Computed values

LDA+U run on orthorhombic FeLiF4 (Cmmm), +1.6% uniaxial strain along [100], other dimensions held finished: largest on-site spin moment = 4.225 μ_B
HSE06 run on KNaCa2F2Br4 (Amm2) finished: theoretical lowest direct bandgap = 5.772 eV